Computed values

Within transition-state theory on rev-vdW-DF2//r²SCAN+rVV10, the reaction [C7H8N]* + HfCl4 → Cl* + [C7H8N]HfCl3 at a full inhibitor layer of p-toluidine (bound by toluidine → C7H8N* + ½ H2; 4.0 per nm²) on clean copper (111) surface (at a gas pressure of 10 Pa, in a 1.48 nm² simulation cell) (remark: not checked against measurements; from a constrained structure, not a true saddle; the top may be a constrained point on the way into the layer; with estimated vibrations) is found to have a Arrhenius activation energy of the reaction from the adsorbed state (250 °C) of 0.66 eV, a log10 of the rate constant of the reaction from the adsorbed state in s⁻¹ (250 °C) of 5.7 and a log10 of the reaction probability per collision (250 °C) of -8.9.

The reaction O-H* + Ni(dmap)2 → O-Ni(dmap)* + Hdmap (Ni(dmap)2 = bis(1-dimethylamino-2-propoxo)nickel) on methylated amorphous SiO2 (a model of SiOCH), with 2.8 Si-CH3 and 1.4 OH per nm² (1.45 nm² cell, gas at 10 Pa) was studied in transition-state theory on rev-vdW-DF2//r²SCAN+rVV10 (remark: this method missed its lab check on sticking probabilities; a lower path may exist; a spin crossing wasn't calculated; its electronic state is in doubt; one patch of a glass that a learned potential made; the slab may have a lower form), where its Arrhenius activation energy of the reaction from the adsorbed state (250 °C) equals 0.80 eV, its log10 of the rate constant of the reaction from the adsorbed state in s⁻¹ (250 °C) equals 6.3, its log10 of the reverse rate constant in s⁻¹ (250 °C) equals 12.9 and its log10 of the reaction probability per collision (250 °C) equals -3.5.

The reaction Ru(acac)(CO)2* + H2 → RuH(CO)2* + Hacac on amorphous Si3N4 with 4.3 NH2 and 4.3 NH per nm², carrying the product of N-H* + Ru(acac)2(CO)2 → N-Ru(acac)(CO)2* + Hacac (2.33 nm² cell, gas at 10 Pa) was studied in transition-state theory on optB88-vdW//r²SCAN+rVV10 (remark: not checked against measurements; its edge-sharing tetrahedra may be unusually reactive; one patch of a glass that a learned potential made; the precursor's own reaction is doubtful; the slab has a lower form), where its Arrhenius activation energy of the reaction from the adsorbed state (250 °C) equals 0.92 eV, its log10 of the rate constant of the reaction from the adsorbed state in s⁻¹ (250 °C) equals 3.7, its log10 of the reverse rate constant in s⁻¹ (250 °C) equals 8.5 and its log10 of the reaction probability per collision (250 °C) equals -9.4.

Within transition-state theory on optB88-vdW//r²SCAN+rVV10, the reaction Ru(EtCp)(NC4H4) → C11H12NRu* + H* (by C-H scission, on the surface's metal atoms; Ru(EtCp)(NC4H4) = (ethylcyclopentadienyl)(pyrrolyl)ruthenium) at a full inhibitor layer of butanethiol (bound by BuSH → C4H9S* + ½ H2; 5.6 per nm²) on TiN(100) (clean surface) (at a gas pressure of 10 Pa, in a 1.78 nm² simulation cell) (remark: not checked against measurements; a structure isn't fully relaxed; from a constrained structure, not a true saddle; its electronic state is in doubt; the inhibitors move aside, over an unknown barrier; the reference layer relaxed to a lower form; with estimated vibrations) is found to have a Arrhenius activation energy of the reaction from the adsorbed state (250 °C) of 6.20 eV and a log10 of the rate constant of the reaction from the adsorbed state in s⁻¹ (250 °C) of -46.6.

Within transition-state theory on optB88-vdW//r²SCAN+rVV10, the reaction Ru(tmm)(CO)3 → C7H5O3Ru* + H* (by C-H scission, and then H2O leaves to the gas; Ru(tmm)(CO)3 = tricarbonyl(trimethylenemethane)ruthenium) at a full inhibitor layer of (dimethylamino)trimethylsilane (bound by SiMe3(NMe2) + H* → SiC3H9* + C2H7N; 2.8 per nm²), less one molecule per cell, on wz-CoO(0001) with 5.7 bridging OH nm⁻², as a model of the native oxide on cobalt (at a gas pressure of 10 Pa, in a 1.40 nm² simulation cell) (remark: not checked against measurements; this method nearly closes the oxide's gap; with estimated vibrations) is found to have a Arrhenius activation energy of the reaction from the adsorbed state (250 °C) of 1.15 eV, a log10 of the rate constant of the reaction from the adsorbed state in s⁻¹ (250 °C) of 1.2, a log10 of the reverse rate constant in s⁻¹ (250 °C) of 7.7, a Arrhenius activation energy of desorption of the gaseous product (250 °C) of 0.68 eV, a log10 of the rate constant of desorption of the gaseous product in s⁻¹ (250 °C) of 10.2 and a log10 of the reaction probability per collision (250 °C) of -8.2.

Within transition-state theory on r²SCAN+rVV10, the reaction HfCl4 → HfCl3* + Cl* at a full inhibitor layer of ethanethiol (bound by EtSH → C2H5S* + ½ H2; 6.1 per nm²), less one molecule per cell, on clean tungsten (110) surface (at a gas pressure of 10 Pa, in a 1.48 nm² simulation cell) (remark: not checked against measurements; from a constrained structure, not a true saddle; the top may be a constrained point on the way into the layer; the top of the way in, as none of the reaction's own was located; with estimated vibrations) is found to have a Arrhenius activation energy of the reaction from the adsorbed state (250 °C) of 0.27 eV, a log10 of the prefactor of the reaction from the adsorbed state in s⁻¹ (250 °C) of 11.6, a log10 of the rate constant of the reaction from the adsorbed state in s⁻¹ (250 °C) of 9.0 and a log10 of the forward rate per site in s⁻¹, ignoring the reverse reaction (250 °C) of 0.7.

The reaction CoCp(CO)2 → Co(C5H5)(CO)* + CO* (CoCp(CO)2 = dicarbonyl(cyclopentadienyl)cobalt) at a full inhibitor layer of (dimethylamino)trimethylsilane (bound by SiMe3(NMe2) → SiC5H14N* + ½ H2; 2.0 per nm²) on clean cobalt (0001) surface (at a gas pressure of 10 Pa, in a 1.47 nm² simulation cell) was studied in transition-state theory on rev-vdW-DF2//r²SCAN+rVV10 (remark: not checked against measurements; from a constrained structure, not a true saddle; with estimated vibrations), where its Arrhenius activation energy of the reaction from the adsorbed state (250 °C) equals 0.44 eV, its log10 of the rate constant of the reaction from the adsorbed state in s⁻¹ (250 °C) equals 8.9, its log10 of the reverse rate constant in s⁻¹ (250 °C) equals 7.6 and its log10 of the forward rate per site in s⁻¹, ignoring the reverse reaction (250 °C) equals 4.2.

Within transition-state theory on optB88-vdW//r²SCAN+rVV10, the reaction [C2H6N]* + Ru(EtCp)2 → EtCp* + [C2H6N]Ru(EtCp) (Ru(EtCp)2 = bis(ethylcyclopentadienyl)ruthenium) at a full inhibitor layer of (dimethylamino)trimethylsilane (bound by SiMe3(NMe2) → SiC3H9* + C2H6N*; 0.8 per nm²) on bare amorphous HfO₂ surface (at a gas pressure of 10 Pa, in a 1.19 nm² simulation cell) (remark: not checked against measurements; an unconfirmed saddle; one patch of a glass that a learned potential made; with estimated vibrations) is found to have a Arrhenius activation energy of the reaction from the adsorbed state (250 °C) of 3.56 eV, a log10 of the rate constant of the reaction from the adsorbed state in s⁻¹ (250 °C) of -20.4 and a log10 of the reaction probability per collision (250 °C) of -27.2.

The reaction C7H5O* + H2 → benzaldehyde + H* at a full inhibitor layer of benzaldehyde (bound by benzaldehyde → C7H5O* + ½ H2; 2.5 per nm²) on bare Ru(0001) (1.57 nm² cell, gas at 10 Pa) was studied in transition-state theory on optB88-vdW//r²SCAN+rVV10 (remark: r2SCAN+rVV10 missed its lab check on layers' densities and losses; includes a rearrangement of the surface), where its Arrhenius activation energy of the reaction from the adsorbed state (250 °C) equals 0.08 eV and its log10 of the rate constant of the reaction from the adsorbed state in s⁻¹ (250 °C) equals 11.9.

The reaction MoO2(acac)* + H2 → MoHO2* + Hacac on amorphous MoO3 with 4.1 OH per nm² (a model of molybdenum's native oxide), carrying the product of O-H* + MoO2(acac)2 → O-MoO2(acac)* + Hacac (at a gas pressure of 10 Pa, in a 1.46 nm² simulation cell) was studied in transition-state theory on ωB97M-V//r²SCAN+rVV10 (remark: not checked against measurements; from a constrained structure, not a true saddle; one patch of a glass that a learned potential made; the precursor's own reaction is doubtful; with estimated vibrations), where its Arrhenius activation energy of the reaction from the adsorbed state (250 °C) equals 1.69 eV, its log10 of the rate constant of the reaction from the adsorbed state in s⁻¹ (250 °C) equals -5.1 and its log10 of the reaction probability per collision (250 °C) equals -17.4.

The reaction C5H7O2* + H2O → Hacac + OH* at a full inhibitor layer of acetylacetone (enol) (bound by Hacac + OH* → C5H7O2* + H2O; 2.5 per nm²) on disordered RuO2 layer on Ru(0001), with 3.8 OH per nm² (a model of ruthenium's native oxide) (1.57 nm² cell, gas at 10 Pa) was studied in transition-state theory on r²SCAN+rVV10 (remark: this method missed its lab check on layers' densities and losses; a higher saddle may lie on the way; an unconfirmed saddle; one patch of a glass that a learned potential made; the saddle covers only an earlier part of the step), where its Arrhenius activation energy of the reaction from the adsorbed state (250 °C) equals 1.08 eV, its log10 of the prefactor of the reaction from the adsorbed state in s⁻¹ (250 °C) equals 13.6, its log10 of the rate constant of the reaction from the adsorbed state in s⁻¹ (250 °C) equals 3.2 and its log10 of the reaction probability per collision (250 °C) equals -3.5.

The reaction Ge-H* + Hf(NEtMe)4 → Ge-Hf(NEtMe)3* + HNEtMe (Hf(NEtMe)4 = tetrakis(ethylmethylamido)hafnium) on Si0.5Ge0.5(100)-(2×1), with one H on each dimer atom (1.22 nm² cell, gas at 10 Pa) was studied in transition-state theory on r²SCAN+rVV10 (remark: this method missed its lab check on sticking probabilities; crowded by its periodic images; one random arrangement of the alloy), where its Arrhenius activation energy of the reaction from the adsorbed state (250 °C) equals 0.33 eV, its log10 of the prefactor of the reaction from the adsorbed state in s⁻¹ (250 °C) equals 13.0, its log10 of the rate constant of the reaction from the adsorbed state in s⁻¹ (250 °C) equals 9.9, its log10 of the reverse rate constant in s⁻¹ (250 °C) equals 12.1 and its log10 of the reaction probability per collision (250 °C) equals -2.4.